Simulation summary

- hydroxylated α-Al2O3(0001) (15.3 bridging OH/nm²), ordered monolayer of the silanetriol C4H12O3Si (O-H* + R-Si(OH)3 → O-Si(OH)2R* + H2O, R = butyl): optB88-vdW on rev-vdW-DF2 geometries (remark: this kind of calculation missed its lab check; the silanes aren't cross-linked) grafting density that minimizes the energy per molecule (candidates 3.41 and 5.11) 3.41 molecules/nm²
- clean (-111) surface of monoclinic HfO2, ordered monolayer of the carboxylic acid C7H6O2 (R-COOH → RCOO* + H*, R = phenyl, H* on a surface anion): rev-vdW-DF2 (remark: this kind of calculation missed its lab check) grafting density that minimizes the energy per molecule (candidates 2.29 and 4.58) 2.29 molecules/nm²
- clean (111) facet of Cu2O, ordered monolayer of the thiol C12H10S (R-SH → RS* + H*, R = biphenyl-4-yl, H* on a surface anion): r²SCAN+rVV10 on rev-vdW-DF2 geometries (remark: this kind of calculation missed its lab check; a non-stoichiometric surface may be more stable; at one density or more, the molecules pull a cation off the surface, and may etch it; at one density or more, includes a rearrangement of the surface) grafting density that minimizes the energy per molecule (candidates 3.23 and 4.84) 3.23 molecules/nm²
- bare Cu(111), ordered monolayer of the phosphonic acid C12H24F3O3P (R-PO(OH)2 → RPO3H* + ½ H2, R = 12,12,12-trifluorododecyl): rev-vdW-DF2 (remark: this kind of calculation missed its lab check) packing density with the lowest energy per molecule among 3.04, 3.64 and 4.55 4.55 molecules/nm²
- bare anatase TiO2(101), ordered monolayer of the phosphonic acid C11H25O3P (R-PO(OH)2 → RPO3H* + H*, R = undecyl, H* on a surface anion): rev-vdW-DF2 (remark: this kind of calculation missed its lab check; at one density or more, protons moved, so the layer isn't quite the equation's product) packing density with the lowest energy per molecule among 2.58, 3.45 and 5.17 2.58 molecules/nm²
- clean (001) surface of monoclinic WO3, ordered monolayer of the thiol C8H18S (R-SH → RS* + H*, R = octyl, H* on a surface anion): rev-vdW-DF2 (remark: this kind of calculation missed its lab check; at one density or more, protons moved, so the layer isn't quite the equation's product) grafting density that minimizes the energy per molecule (candidates 1.84 and 3.69) 3.69 molecules/nm²
- bare Ru(0001), ordered monolayer of the alkyne C8H6 (R-C≡CH → RCC* + ½ H2, R = phenyl): r²SCAN+rVV10 on rev-vdW-DF2 geometries (remark: this kind of calculation missed its lab check) packing density with the lowest energy per molecule among 3.17, 3.97 and 4.54 3.17 molecules/nm²
- bare W(110) surface, ordered monolayer of the thiol C2H6S (R-SH → RS* + ½ H2, R = ethyl): BEEF-vdW on rev-vdW-DF2 geometries (remark: this kind of calculation missed its lab check) packing density with the lowest energy per molecule among 3.54, 4.04 and 4.72 3.54 molecules/nm²
- bare Mo(110), ordered monolayer of the thiol C6H5F9S (R-SH → RS* + ½ H2, R = 1H,1H,2H,2H-perfluorohexyl): rev-vdW-DF2 (remark: this kind of calculation missed its lab check) packing density with the lowest energy per molecule among 2.38, 2.86 and 3.58 2.86 molecules/nm²